Calculated properties

* amorphous InGaZnO4, O atom (bonded to 2 In and 2 Zn; 2.82 Å from the defect) at an O vacancy (charge 0; the missing O was bonded to 1 In, 1 Ga and 2 Zn; nearest metals In at 1.7 Å, Zn at 1.9 Å, Zn at 2.1 Å, Ga at 2.6 Å and In at 3.3 Å): r2SCAN (remark: such values missed their lab check; a learned potential made the glass) ¹⁷O quadrupole coupling constant (C_Q) 3.76 MHz, quadrupolar asymmetry 0.19